| Compound | Space group | System | Functional | Remark | Result |
|---|---|---|---|---|---|
| SnNi14Mn | P4/mmm | neutral Ni vacancy (VNi) (site 2 of 5), supercell of 32 atoms | HSE06 | doubtful: the cells may be in different spin or electronic states, so their differences needn't come from the stated change | total spin moment ms of the cell 28.12 μB; maximum spin magnetic moment on a single atom 4.054 μB |
| aluminum arsenide | - | Sn at the Al position (SnAl), dopant: Sn, 12.5% | LDA | doubtful | total spin moment ms of the cell 0.000 μB; maximum spin magnetic moment on a single atom 0.000 μB |
| MnSc2S4 | C2/m | As at the S position (AsS) (4-fold site), 1 of 16 replaced | PBEsol | - | total spin moment ms of the cell 0.957 μB; maximum spin magnetic moment on a single atom 4.001 μB |
| LiIO3 | P3 | neutral I vacancy, 30-atom cell | r2SCAN | - | total spin moment ms of the cell 1 μB; maximum spin magnetic moment on a single atom 0.090 μB |
| CaTi2O4-type iron chromite | - | neutral antisite Cr on the Fe sublattice (CrFe), supercell of 42 atoms | r2SCAN | - | total spin moment ms of the cell 0.003 μB; maximum spin magnetic moment on a single atom 3.515 μB |
| wolframite indium tantalate | - | P at the O position (PO) (next to 1 In and 2 Ta), dopant: P, 3.12% | r2SCAN | - | total spin moment ms of the cell 1 μB; maximum spin magnetic moment on a single atom 0.451 μB |
| SrSiO3 | Pm-3m | Ir substituting for Si, 12.5% Ir | HSE06 | - | total spin moment ms of the cell 1 μB |
| Ruddlesden-Popper Ba2ZrO4 | I4/mmm | Si substituting for O (next to 1 Zr), 1 in 20 | r2SCAN | - | total spin moment ms of the cell 2 μB |